DFT results

When Mo2RhPt (Pmmm) is calculated with DFT (PBEsol) (remark: without LO-TO splitting), the highest zone-center phonon frequency is 226 cm⁻¹.
We ran r2SCAN+D3(BJ) on TiSn2Se6 (C2/m) (-3.6% uniaxial strain along [010]) and found that its lowest optical phonon at the zone centre (negative if imaginary) is -76.11 cm⁻¹.
We ran PET-MAD-S 1.6 (machine-learned potential) on Mo1 S3 (P6$_{3}$) and found that its volume is 20.1 Å³ per atom.
We ran r2SCAN+D3(BJ) on Al4 S3 Se3 (Cm) and found that its density is 3.464 g/cm³, its mean distance to the nearest neighbour is 2.319 Å, its lattice constant a is 19.30 Å, its lattice constant b is 3.655 Å, its lattice constant c is 6.305 Å and its β of the conventional cell is 108.1 °.
We ran optB88-vdW on SnTiSi2O7 (C2) and found that its formation energy is -2.72 eV per atom.
We ran optPBE-vdW on Al1 Ir1 Mn1 Ta1 (F$\bar{4}$3m) (remark: doubtful: the gap is so narrow that the bands may be crossed or inverted) and found that its calculated smallest direct gap is 0.445 eV.
We ran PET-OMat-S (machine-learned potential) on Be2 Br3 Cl3 Cs2 (P1) and found that its transverse speed of sound in a polycrystal is 1.034 km/s and its elastic Debye temperature is 106.0 K.
We ran HSE06 hybrid DFT on As2 Hf1 Ni1 Sr1 (I$\bar{4}$m2) and found that its volume is 21.7 Å³ per atom.
When Ba4 P2 S1 (Cmce) is calculated with MACE-MPA-0 (machine-learned potential), the highest zone-centre vibration of the computed cell is 273.8 cm⁻¹.
When Ca1 Sn5 Te6 (C2/m) is calculated with DFT (PBEsol), the lowest optical phonon at the zone centre (negative if imaginary) is 42.49 cm⁻¹, the mean lattice thermal conductivity at 300 K is 2.107 W/(m K) and the mean lattice thermal conductivity at 300 K with a single isotope of each element is 2.122 W/(m K).
When Ga2 Ge2 Mg1 (I4/mmm) is calculated with AM05, the density of states within about 0.2 eV of the Fermi level is 0.361 states/eV per atom.
When Ba4 S1 Se3 (R$\bar{3}$m) (lattice fixed to that of Pb$_{4}$SSe$_{3}$) is calculated with HSE06 hybrid DFT, the calculated band gap is 2.37 eV.
We ran HSE06 hybrid DFT on Cu3 In2 Ni1 (P$\bar{3}$m1) (+2.4% biaxial strain in (10$\bar{1}$0), no Poisson relaxation) and found that its calculated band gap is 0.00 eV.
We ran HSE06 hybrid DFT on Ir2RhAl3 (Cmmm) (+2% biaxial strain in the (001) plane) and found that its volume is 13.6 Å³ per atom.
When Al1 Ca2 O6 Ta1 (R$\bar{3}$) is calculated with DFT (PBEsol), the formation energy is -3.15 eV per atom.
We ran PET-MAD-S 1.6+D3(BJ) (machine-learned potential) on As2 Ba2 O8 Sr1 (R$\bar{3}$m) (remark: without LO-TO splitting) and found that its highest zone-center phonon frequency is 883 cm⁻¹.
When C4 Mo1 Ta1 V2 (R3m) is calculated with optB88-vdW, the density of states within about 0.2 eV of the Fermi level is 0.445 states/eV per atom.
When Si3 Sn1 (Pmmn) (-4.5% strain along the [010] axis, no transverse cell relaxation) is calculated with WC, the energy relative to the unstrained cell is 22.94 meV/atom and the uniaxial stress, positive in tension is -7.113 GPa.
We ran rVV10 on Ca2 Cd1 I6 (P$\bar{3}$1m) and found that its volume is 38.8 Å³ per atom.
We ran DFT (PBEsol) on Ir1 Ru3 Sr8 (Pm$\bar{3}$m) and found that its density of states within about 0.4 eV of the Fermi level is 0.865 states/eV per atom, its shear modulus (Hill average) is 15.93 GPa, its Young's modulus (Hill average) is 41.84 GPa, its highest zone-centre vibration of the computed cell is 158.1 cm⁻¹, its Poisson's ratio (Hill average) is 0.314 and its longitudinal speed of sound in a polycrystal is 3.265 km/s.
When C1 Si1 Zr3 (Pm$\bar{3}$m) is calculated with DFT-LDA, the density of states within about 0.2 eV of the Fermi level is 0.737 states/eV per atom.
When Ag4 As1 O12 P1 Ta2 (P1) is calculated with DFT (PBEsol) (remark: doubtful), the hole mass (harmonic mean over directions) is 2.846 m_e.
We ran WC on Au2Zn (C2/m) and found that its density of states within about 0.4 eV of the Fermi level is 0.271 states/eV per atom.
When cubic Hf3N4 (I-43d) (-1.5% uniaxial strain along [110]) is calculated with HISS (remark: without LO-TO splitting), the highest zone-center phonon frequency is 740 cm⁻¹.
When AlAsS4 (I-4) is calculated with DFT (PBEsol), the lowest optical phonon at the zone centre (negative if imaginary) is 87.80 cm⁻¹, the mean lattice thermal conductivity at 300 K is 3.752 W/(m K), the lattice thermal conductivity across the c axis at 300 K is 3.295 W/(m K), the lattice thermal conductivity along the c axis at 300 K is 4.667 W/(m K) and the mean lattice thermal conductivity at 300 K with a single isotope of each element is 3.767 W/(m K).
We ran r2SCAN meta-GGA on V2Ta (P-3m1) (on the lattice of V2W) and found that its calculated band gap is 0.00 eV. Experiment gives unstrained V2Ta (C-15, Fd-3m) a band gap of 0 eV (a metal, no gap).
When wolframite-type GaTaO$_{4}$ (P2/c) ((001) in-plane biaxial strain of -1.2%) is calculated with HSE06 hybrid DFT (remark: without LO-TO splitting), the highest zone-center phonon frequency is 867 cm⁻¹.
We ran AM05 on Mn1 O6 Pd2 Pt1 (Cmmm) and found that its net magnetic moment is 0.44 μB per atom.
We ran DFT (PBEsol) on Cu1 Ni1 Sb2 Sr2 (P$\bar{6}$m2) and found that its Poisson's ratio (Hill average) is 0.267, its longitudinal speed of sound in a polycrystal is 4.114 km/s, its transverse speed of sound in a polycrystal is 2.318 km/s and its elastic Debye temperature is 263.0 K.
We ran GW (G0W0 from HSE06) on Sc2AlN3 (Immm) and found that its calculated band gap is 1.84 eV.
When Nb1 O4 Y1 (P2/c) (under uniaxial strain of -1.2% in the [100] direction) is calculated with r2SCAN meta-GGA (remark: without LO-TO splitting), the highest zone-center phonon frequency is 810 cm⁻¹. As measured, unstrained Nb1 O4 Y1 (M fergusonite (monoclinic), C2/c) has a highest zone-centre phonon of 832 cm⁻¹ (Raman-active modes only, Raman spectroscopy).
When Cu3Au-type TiIr$_{3}$ ((001) in-plane biaxial strain of +2%) is calculated with SevenNet-0 (machine-learned potential), the lowest optical phonon at the zone centre (negative if imaginary) is 68.05 cm⁻¹.